First-principles data

Within DFT-PBE, a polar orthorhombic hafnium dioxide(010) slab [Pca2₁] (15.2 Å thick layer) is found to have a mean distance to the nearest neighbour of 2.065 Å, a distance between the film's outermost nuclei of 14.34 Å and a shortest distance between two atoms of 1.965 Å.